| Compound | Symmetry | Case | Functional | Remark | E_f [eV] |
|---|---|---|---|---|---|
| Rb2SeF4Br2 | I4/mmm | neutral Se vacancy, 36-atom cell, from the pure elements | DFT-HSE06 | doubtful | 3.5 |
| FeAlSi | I4mm | neutral Si vacancy, 27-atom cell, from the pure elements | DFT-HSE06 | doubtful: it includes the strain energy of another functional's geometry | 1.6 |
| Y6SbTe3S2 | C2/m | neutral Y vacancy (site 1 of 2), 36-atom cell, from the pure elements | DFT-HSE06 | doubtful: it includes the strain energy of another functional's geometry | 1.2 |
| HfZrSnN | P-6m2 | neutral Sn-on-Zr antisite, 32-atom cell, from the pure elements | DFT-r2SCAN | doubtful | 4.2 |
| Pd5Si | Cmcm | neutral V_Pd center (next to 2 Si), 36-atom supercell, Pd-rich conditions | DFT-HSE06 | doubtful: it includes the strain energy of another functional's geometry | 2.0 |
| Ge3SiC | C2/m | neutral V_Ge center (next to 1 C), relative to the pure elements, supercell of 30 atoms | DFT-r2SCAN | - | 1.7 |
| montebrasite (LiHAlPO5) | - | neutral Li_Al center (site 1 of 2), relative to the pure elements, supercell of 36 atoms | r2SCAN+rVV10 | - | 8.5 |
| TiAg2Al9 | P4/mmm | neutral V_Al center (site 2 of 4), relative to the pure elements, supercell of 48 atoms | r2SCAN+D3(BJ) | - | 0.4 |
| RuNiAl12 | Amm2 | neutral V_Al center (next to 10 Al and 1 Ru), relative to the pure elements, supercell of 42 atoms | optB88-vdW | doubtful: it includes the strain energy of another functional's geometry | -0.6 |
| Sr3La4O9 | R3 | neutral O vacancy (site 2 of 3), 32-atom cell, from the pure elements | DFT-r2SCAN | - | 6.2 |
| Ni8Sn2Sb | Immm | neutral V_Sn center, relative to the pure elements, supercell of 33 atoms | DFT (LDA) | doubtful: it includes the strain energy of another functional's geometry | 3.9 |
| D019 Co3Pt | - | neutral V_Co center, 24-atom supercell, Pt-rich conditions | DFT (LDA) | doubtful: it includes the strain energy of another functional's geometry | 2.1 |
| YMo2Si2C | P4/mmm | neutral V_Y center, relative to the pure elements, supercell of 48 atoms | r2SCAN+D3(BJ)-ATM | - | 4.9 |
| Co2AgZn9 | P4/mmm | neutral Co_Zn center (site 1 of 4), relative to the pure elements, supercell of 48 atoms | r2SCAN+rVV10 | - | -0.1 |
| Sn2PtS4Se2 | - | neutral S vacancy (site 2 of 4) in a sheet, 27-atom cell, from the pure elements | PET-OMat-S (machine-learned potential) | - | 1.7 |
| Mg2ZrTiN4 | P2/m | neutral V_Ti center, relative to the pure elements, supercell of 48 atoms | DFT (LDA) | doubtful: it includes the strain energy of another functional's geometry | 10.6 |